Compound, Space group, System, Method, Work function [eV]
Au2Pd6Pt (100), "C2/m, #12", t_film = 8.3 Å, r2SCAN meta-GGA, 5.04
RhAl3, P63/mmc, "(11-20) surface, 4.3 Å film", MS0, 4.67